Calculated properties

Pt4Pd4Ga (I4/mmm); hybrid DFT (HSE06); heat of formation -0.3 eV per atom
LiTlO (P63mc); rVV10; heat of formation -1.2 eV per atom